{"formula": "monoclinic ordered Ti₂Mo₀.₅W₀.₅Al₃", "sg": "C2/m", "xc": "HISS", "density of states N(E) averaged over approximately E_F ± 0.4 eV [states/eV per atom]": 0.445, "Voigt–Reuss–Hill shear modulus [GPa]": 72.25, "VRH Young's modulus [GPa]": 186.0, "highest Γ-point phonon frequency of the simulation cell [cm^-1]": 362.4, "mixing energy relative to Ti₂MoAl₃ and Ti₂WAl₃ in the Cmmm structure [meV per atom]": -0.156, "Poisson's ratio (Voigt–Reuss–Hill average)": 0.287}
{"formula": "orthorhombic ordered Nb₀.₅Ta₁.₅Ru", "sg": "Amm2", "xc": "DFT (PBEsol)", "density of states N(E) averaged over approximately E_F ± 0.4 eV [states/eV per atom]": 0.790, "Voigt–Reuss–Hill shear modulus [GPa]": 89.87, "VRH Young's modulus [GPa]": 240.6, "highest Γ-point phonon frequency of the simulation cell [cm^-1]": 247.4, "Poisson's ratio (Voigt–Reuss–Hill average)": 0.339, "polycrystalline longitudinal sound velocity [km s⁻¹]": 5.060}
{"formula": "trigonal PbSi₂Ge₃", "sg": "P3m1", "case": "with the lattice vectors of SnSi₂Ge₃", "xc": "LAK", "density of states N(E) averaged over approximately E_F ± 0.4 eV [states/eV per atom]": 0.158}
{"formula": "Sc3AlAsS3", "sg": "Immm", "xc": "DFT (PBEsol)", "density of states N(E) averaged over approximately E_F ± 0.4 eV [states/eV per atom]": 0.427, "Voigt–Reuss–Hill shear modulus [GPa]": 50.75, "VRH Young's modulus [GPa]": 128.7, "highest Γ-point phonon frequency of the simulation cell [cm^-1]": 336.9, "mixing energy relative to Sc₄AsS₃ and Al₄AsS₃ in the I4/mmm structure [meV per atom]": 40.32, "Poisson's ratio (Voigt–Reuss–Hill average)": 0.268}
{"formula": "monoclinic InGeGaTe₃", "sg": "C2", "xc": "r2SCAN+rVV10", "density of states N(E) averaged over approximately E_F ± 0.4 eV [states/eV per atom]": 0.367}
{"formula": "monoclinic Ag₃Au₂Sn", "sg": "C2", "xc": "WC", "density of states N(E) averaged over approximately E_F ± 0.4 eV [states/eV per atom]": 0.270}
{"formula": "tetragonal ordered Mg₂.₅Cd₀.₅Zn₂Sn", "sg": "I4/mmm", "xc": "DFT (r2SCAN)", "density of states N(E) averaged over approximately E_F ± 0.4 eV [states/eV per atom]": 0.347, "highest Γ-point phonon frequency of the simulation cell [cm^-1]": 255.9}
{"formula": "SrEuIr4Ge4", "sg": "Cmmm", "xc": "DFT (r2SCAN)", "density of states N(E) averaged over approximately E_F ± 0.4 eV [states/eV per atom]": 0.673, "spin polarization P close to the Fermi level [%]": 61.04, "Voigt–Reuss–Hill shear modulus [GPa]": 76.98, "VRH Young's modulus [GPa]": 188.8, "highest Γ-point phonon frequency of the simulation cell [cm^-1]": 252.6, "highest spin magnetic moment among all atomic sites [Bohr magnetons]": 6.817}
{"formula": "tetragonal Ag₄Al", "sg": "I4/m", "xc": "DFT (PBEsol)", "density of states N(E) averaged over approximately E_F ± 0.4 eV [states/eV per atom]": 0.272, "highest Γ-point phonon frequency of the simulation cell [cm^-1]": 248.1}
{"formula": "monoclinic Y₆Zn₄GaSn", "sg": "C2/m", "xc": "r2SCAN+SOC", "density of states N(E) averaged over approximately E_F ± 0.4 eV [states/eV per atom]": 0.582}
{"formula": "In3NPSb", "sg": "Cm", "xc": "DFT (PBEsol)", "density of states N(E) averaged over approximately E_F ± 0.4 eV [states/eV per atom]": 0.190, "highest Γ-point phonon frequency of the simulation cell [cm^-1]": 482.7}
{"formula": "monoclinic ordered Mg₀.₆Cd₀.₄", "sg": "C2/m", "xc": "DFT (PBEsol)", "remark": "doubtful: it relaxed to a cell whose proportions differ from the given one's by over 8%", "density of states N(E) averaged over approximately E_F ± 0.4 eV [states/eV per atom]": 0.336, "highest Γ-point phonon frequency of the simulation cell [cm^-1]": 282.5}